Ba4PbBi5 (space group C2/m) was studied in a calculation of the electrons' pair interaction (RPA screening on LDA's bands, with Morel-Anderson retardation), where its renormalised Coulomb pseudopotential (phonon energy 25 meV) equals 0.11.

Zr2Co (space group I4/mcm) was studied in a calculation of the electrons' pair interaction (RPA screening on LDA's bands, with Morel-Anderson retardation), where its renormalised Coulomb pseudopotential (phonon energy 25 meV) equals 0.12.